Computed values

hexagonal Nb₃Se₄ in P6₃/m, Br substituting for Se (Br_{Se}) (6-fold site), 1 in 24 | PBEsol | substitution energy E_sub 1.02 eV
orthorhombic Sr₂ZnO₃ in Immm, N substituting for O (N_{O}) (next to 1 Zn), 1 in 15 | BLYP+D3 (remark: doubtful: it includes the strain energy of another functional's geometry) | substitution energy E_sub 4.82 eV
Ir, substitutional Co (Co_{Ir}), 1 in 27 | PET-OMat-S (machine-learned potential) | substitution energy E_sub 0.14 eV
tetragonal GeS₂ in I4̄2d, vanadium substituting for Ge, 1 in 16 | PBEsol | substitution energy E_sub -0.65 eV
monoclinic YScN₂ in P2/m, O substituting for N (O_{N}) (site 2 of 4), 1 in 12 | r2SCAN | substitution energy E_sub -3.17 eV
rhombohedral Mg₃IrO₆ in R3̄, Os substituting for Ir (Os_{Ir}) (site 2 of 2), 1 in 4 | r²SCAN+D3(BJ)-ATM (remark: not the ground state) | substitution energy E_sub -1.42 eV
rhombohedral Ga₄AlP₂Sb₃ in R3m, Zn substituting for Ga (Zn_{Ga}) (site 3 of 4), 1 in 16 | PBEsol | substitution energy E_sub 0.16 eV
1T-PtSe₂ in P3̄m1, Bi substituting for Pt (Bi_{Pt}), 1 in 9 | r²SCAN-L (remark: doubtful: it includes the strain energy of another functional's geometry) | substitution energy E_sub 0.98 eV
orthorhombic SrAu₂Ga₂ in Cmme, Al substituting for Ga (Al_{Ga}) (5-fold site), 1 in 12 | PBEsol | substitution energy E_sub -0.16 eV
rhombohedral YOCl, Te substituting for Cl (Te_{Cl}), 1 in 8 | rVV10 | substitution energy E_sub 3.87 eV
tetragonal Hf₃Mn₂Ag in P4/mmm, Au substituting for Ag (Au_{Ag}), 1 in 4 | SCAN (remark: doubtful: it includes the strain energy of another functional's geometry) | substitution energy E_sub -1.30 eV
hexagonal Nb₃Te₄ in P6₃/m, Cd substituting for Nb (Cd_{Nb}), 1 in 18 | r2SCAN | substitution energy E_sub 1.52 eV